First-principles data

[HSE] HfO2 on (001) silicon, O atom (bonded to 3 Hf at 2.02 to 2.15 Å; 2.5 Å from the defect's centre; 3.8 Å into the amorphous HfO2 from the interface) at an O vacancy (charge +2; 3.2 Å into the amorphous HfO2 from the interface) in a stack (remark: one small model of the interface): ground-state IAO charge of O = -0.75 e
[HSE] SiO2/GaN structure with polar interfaces, O atom (bonded to 3 Si at 1.74 to 1.97 Å; 2.3 Å from the defect's centre; 1.4 Å into the amorphous SiO2 from the interface at the N face (000-1) of GaN) at an O vacancy (charge 0; 2.7 Å into the amorphous SiO2 from the interface at the N face (000-1) of GaN) in a stack (remark: one small model of the interface): ground-state IAO charge of O = -0.82 e
[HSE] Hf0.5Zr0.5O2 (orthorhombic, (100) orientation) on SiO2 (amorphous), O atom (bonded to 1 Si at 1.58 Å and 1 Hf at 2.06 Å with an angle of 99°; 6.6 Å from the defect's centre; 0.6 Å into the amorphous SiO2 from the interface) at an O vacancy with added H (charge +1; 0.4 Å into the orthorhombic Hf0.5Zr0.5O2 from the interface) in a stack (remark: one small model of the interface; the alloy is an ordered stand-in; includes a wider rearrangement of the stack): ground-state IAO charge of O = -0.87 e
[HSE] SiO2 on Si0.75Ge0.25(001) strained to Si, O atom (bonded to 2 Si at 1.59 to 1.70 Å with an angle of 163°; 2.4 Å from the defect's centre; 0.4 Å into the Si0.75Ge0.25 from the interface) at a Ge vacancy (charge -1; spin moment 1 μB; 2.1 Å into the Si0.75Ge0.25 from the interface) in a stack (remark: one small model of the interface; the alloy is an ordered stand-in): ground-state IAO charge of O = -0.94 e
[HSE] Al2O3 on As-terminated In0.5Ga0.5As(001), O atom (bonded to 3 Al at 1.76 to 1.87 Å; 3.2 Å from the defect's centre; 5.0 Å into the amorphous Al2O3 from the interface) at an O vacancy (charge 0; 2.8 Å into the amorphous Al2O3 from the interface) in a stack (remark: one small model of the interface; the alloy is an ordered stand-in): ground-state IAO charge of O = -0.92 e
[HSE] SiO2 on (001) silicon, O atom (bonded to 2 Si at 1.62 to 1.63 Å with an angle of 129°; 4.1 Å from the defect's centre; 2.1 Å into the amorphous SiO2 from the interface) at an O dangling bond (backed by one Si) with added CH3 (charge 0; 4.8 Å into the amorphous SiO2 from the interface) in a stack (remark: one small model of the interface): ground-state IAO charge of O = -0.90 e
[HSE] m-HfO2(001)/a-SiO2 heterostructure, O atom (bonded to 1 Si at 1.62 Å and 1 Hf at 2.02 Å with an angle of 149°; 2.5 Å from the defect's centre; 1.3 Å into the amorphous SiO2 from the interface) at an O vacancy with added 2 H (charge +2; 0.9 Å into the monoclinic HfO2 from the interface) in a stack (remark: one small model of the interface): ground-state IAO charge of O = -0.87 e